Compound & Symmetry & Case & Method & Remark & Result \\
\hline
HgGaAsBr$_2$ & Fddd, #70 & wavelength: 355, thickness: 2000, diameter: 80, bias: 5, gap: HSE06, bands: semilocal & HSE06, with r2SCAN's spin-orbit correction & - & calculated photodiode E$_g$ 2.29 eV \\
Cs$_2$AlOHF$_5$ & P2, #3 & - & r2SCAN+rVV10 & - & magnetic moment per atom 0.00 μB per atom \\
Ni$_3$P$_2$ & C2/m, #12 & - & DFT-r2SCAN & - & percentage of the positive CTE contribution offset by negative-Grüneisen modes at 300 K (r2SCAN) 0.00 %; mean linear thermal expansion coefficient at 300 K within the full quasi-harmonic approximation (r2SCAN) 15.4 ppm/K; CTE-mismatch stress per kelvin on a Si substrate (r2SCAN CTE) 3.04 MPa/K \\
Ta$_3$B$_2$ & P4/mbm, #127 & - & DFT-r2SCAN & - & ΔH$_f$ -0.74 eV atom⁻¹ \\
Bi$_4$Te$_3$S$_3$ & R3m, #160 & - & HSE06+D3 & - & cell volume per atom 28.3 Å³ per atom \\
K$_2$Ag$_2$ThSe$_4$ & C2/m, #12 & - & r2SCAN+rVV10 & - & magnetic moment per atom 0.00 μB per atom \\
Nd$_2$Ge$_2$O$_7$ (neodymium pyrogermanate) & Fd$\bar{3}$m, #227 & - & DFT-r2SCAN & - & ΔH$_f$ -2.70 eV atom⁻¹ \\
BiNiO3 & P-1 & temperature: 300 & Boltzmann equation in the hybrid HSE06 & without scattering by spins & mean phonon thermal conductivity at 300 K from Boltzmann transport with the HSE06 hybrid functional 2.39 W m-1 K-1; lattice thermal conductivity along the least conductive direction at 300 K (BTE, HSE06) 1.87 W m-1 K-1; lattice thermal conductivity anisotropy ratio κ$_{max}$/κ$_{min}$ at 300 K (BTE, HSE06) 1.62 \\